First-principles data

Within LDA, a sheet of Bi5SbTe8Se (remark: doubtful: it includes the strain energy of another functional's geometry) is found to have an energy of mixing from Bi5SbTe9 and Bi5SbSe9 as such sheets of 6.720 meV/atom.